DFT results

With HSE06 on r2SCAN geometries, we obtain for F on C's site at the Si core of the basal 90° Shockley partial in silicon carbide (SiC) [No. 186] (4H polytype, Burgers vector 1/3⟨1-100⟩, line along ⟨11-20⟩, glide plane (0001), core structure: glide set, with the double-period reconstruction, one defect per 12.3 Å of line) (remark: the same calculation in r2SCAN missed its lab check in Si) a segregation energy to the dislocation for charge state +1, sign chosen so that positive means attraction of 2.31 eV, a segregation energy to the dislocation for charge state 0, sign chosen so that positive means attraction of 3.06 eV and a segregation energy to the dislocation for charge state -1, sign chosen so that positive means attraction of 3.66 eV.
Calculations on Sn on W's site at the 1/2⟨111⟩ screw dislocation in tungsten (W) [No. 229] (1/2⟨111⟩ dislocation, line along ⟨111⟩, one defect every 8.2 Å along the dislocation) with r2SCAN on PBEsol geometries (remark: this method missed its lab check) yield a defect–dislocation interaction energy, with attraction counted as positive of 0.85 eV.
With HSE06 on r2SCAN geometries, we obtain for Mg on Si's site at the 90° Shockley partial in Si [Fd-3m] (Burgers vector 1/6⟨112⟩, line along ⟨110⟩, glide plane (111), core structure: glide set, with the double-period reconstruction, one defect per 15.4 Å of line) (remark: the same calculation in r2SCAN missed its lab check) a defect–dislocation interaction energy, attraction counted as positive, Fermi energy 0.09 eV above the valence band edge of 1.26 eV and a defect–dislocation interaction energy, attraction counted as positive, Fermi energy 0.97 eV above the valence band edge of 1.04 eV.
Calculations on S on As's site at the Ga core of the Lomer edge dislocation in gallium arsenide (GaAs) [No. 216] (Burgers vector 1/2⟨110⟩, line along ⟨110⟩, glide plane (001), core structure: 5/7 ring, one defect per 16.0 Å of line) with HSE06 on r2SCAN geometries (remark: the same calculation in r2SCAN missed its lab check in Si; includes the potential of a charged line, which depends on the cell; the crystal between the cell's cores is strongly sheared) yield a defect–dislocation interaction energy, attraction counted as positive, Fermi energy 0.28 eV above the valence band edge of 1.10 eV and a defect–dislocation interaction energy, attraction counted as positive, Fermi energy 0.69 eV above the valence band edge of 1.10 eV.
Calculations on Co on Cu's site at the 1/2⟨110⟩ 60° dislocation in Cu [Fm-3m] (Burgers vector 1/2⟨110⟩, line along ⟨110⟩, glide plane (111), one defect per 7.6 Å of line) with RPBE on PBEsol geometries (remark: the same calculation in r2SCAN missed its lab check; only the best place tried, as it's hardly bound or is repelled) yield a defect–dislocation interaction energy, with attraction counted as positive of 0.03 eV.
Calculations on Cu on Mo's site at the 1/2⟨111⟩ 71° mixed dislocation in Mo [Im-3m] (Burgers vector 1/2⟨111⟩, line along ⟨111⟩, glide plane (110), one defect per 8.1 Å of line) with PBEsol (remark: the same calculation in r2SCAN missed its lab check in other metals) yield a defect–dislocation interaction energy, with attraction counted as positive of 1.03 eV.
With dielectric-dependent r2SCAN hybrid on r2SCAN geometries, we obtain for interstitial Ni at the threading mixed (a+c) dislocation in GaN [P63mc] (Burgers vector 1/3⟨11-23⟩, line along [0001], glide plane (1-100), lowest core structure found, one defect per 10.4 Å of line) (remark: the same calculation in r2SCAN missed its lab check in Si; the core shifts or is rebuilt, so it depends on the defects' spacing; may not be converged with the cell's size) a segregation energy to the dislocation for charge state +1, sign chosen so that positive means attraction of 4.32 eV.
With r2SCAN, we obtain for the Ge vacancy at the 30° Shockley partial in germanium (Ge) [No. 227] (Burgers vector 1/6⟨112⟩, line along ⟨110⟩, glide plane (111), core structure: glide set, with its core atoms paired along the line, one defect per 16.1 Å of line) (remark: this method missed its lab check in Si) a binding energy to the dislocation (positive = attractive) for a mid-gap Fermi level, charge state -1 at the core and -2 in the bulk of 1.25 eV, a segregation energy to the dislocation for charge state 0, sign chosen so that positive means attraction of 1.24 eV, a segregation energy to the dislocation for charge state -1, sign chosen so that positive means attraction of 1.22 eV and a segregation energy to the dislocation for charge state -2, sign chosen so that positive means attraction of 1.11 eV.
Calculations on Ge on Ru's site at the basal ⟨a⟩ edge dislocation in ruthenium (Ru) [No. 194] (b = 1/3⟨11-20⟩, ξ ∥ ⟨1-100⟩, gliding on (0001), periodic images of the defect 9.3 Å apart along the line) with PBEsol (remark: the same calculation in r2SCAN missed its lab check in other metals) yield a defect–dislocation interaction energy, with attraction counted as positive of 1.42 eV.